When positive charge carriers (holes) in As2Ba2Zn (space group Ibam) is calculated with HSE06 + spin-orbit coupling, the thermoelectric power (TEP) at 600 K with doping of 1e+18 per cubic centimetre is 688 μV K⁻¹, the thermoelectric power (TEP) at 600 K with doping of 1e+19 per cubic centimetre is 490 μV K⁻¹, the thermoelectric power (TEP) at 600 K with doping of 1e+20 per cubic centimetre is 294 μV K⁻¹ and the thermoelectric power (TEP) at 600 K with doping of 1e+21 per cubic centimetre is 103 μV K⁻¹.
We ran HSE06 + spin-orbit coupling on holes in Ag3TaTe4 (space group P-43m) and found that its thermoelectric power (TEP) at 600 K with doping of 1e+18 per cubic centimetre is 575 μV K⁻¹, its thermoelectric power (TEP) at 600 K with doping of 1e+19 per cubic centimetre is 378 μV K⁻¹, its thermoelectric power (TEP) at 600 K with doping of 1e+20 per cubic centimetre is 198 μV K⁻¹ and its thermoelectric power (TEP) at 600 K with doping of 1e+21 per cubic centimetre is 73 μV K⁻¹.